Computed values

[HSE06 hybrid DFT] a-O-Si-N (36.4 at.% Si and 18.2 at.% N, balance O), tin-for-silicon substitution (Sn_Si), mean of the individual site values (remark: this method missed its lab check in oxides; a learned potential made the glass; HSE06 spreads holes too much in silica; often inside a band): unrelaxed charge transition level from E_VBM, -1 → -2 in the -1 geometry = 5.29 eV, E_C − E_t, vertical transition -1 → -2 = 0.17 eV
[r2SCAN+D3] amorphous Si13Ga5Se59Te23 (remark: a learned potential made the glass): formation energy = -0.180 eV/atom